Calculated properties

formula  space group  functional  computed band gap [eV]
trigonal Rh3SBr7  P3m1, #156  HSE  2.14